When Ir in place of one Ti atom 1.1 Å below the Si/Ti-terminated Ti5Si3(0001) surface is calculated with rev-vdW-DF2, the height of Ir above the clean surface's top atoms is -1.26 Å, the displacement of Ir from the lattice site is 0.13 Å, the distance from Ir to the nearest Si is 2.46 Å, the distance from Ir to the nearest Ti is 2.57 Å, the Bader charge of Ir is -1.48 e and the largest displacement of a host atom is 0.20 Å.
When stepped Ru(101̄5) with one Ru atom at a depth of 3.9 Å replaced by Ir is calculated with rev-vdW-DF2, the height of Ir above the clean surface's top atoms is -3.88 Å, the displacement of Ir from the lattice site is 0.00 Å, the distance from Ir to the nearest Ru is 2.65 Å, the Bader charge of Ir is -0.35 e and the largest displacement of a host atom is 0.02 Å.
We ran rev-vdW-DF2 on a single Ir dopant replacing a host atom 4.5 Å under the Ti(0001) surface (remark: magnetic, but relaxed without spin) and found that its height of Ir above the clean surface's top atoms is -4.55 Å, its displacement of Ir from the lattice site is 0.03 Å, its distance from Ir to the nearest Ti is 2.74 Å, its Bader charge of Ir is -2.53 e and its largest displacement of a host atom is 0.33 Å.
We ran rev-vdW-DF2 on Ir in place of one Si atom 4.6 Å below the Si/Ti-terminated C54-TiSi2(131) surface (axes a < b < c) and found that its height of Ir above the clean surface's top atoms is -4.56 Å, its displacement of Ir from the lattice site is 0.11 Å, its distance from Ir to the nearest Si is 2.51 Å, its distance from Ir to the nearest Ti is 2.53 Å, its Bader charge of Ir is -1.36 e and its largest displacement of a host atom is 0.10 Å.